Calculated properties

compound; space group; functional; energy of mixing from Hg2SSe and Cd2SSe in the R3m structure [meV/atom]
CdHgSSe; Cm; DFT-PBEsol; 6.465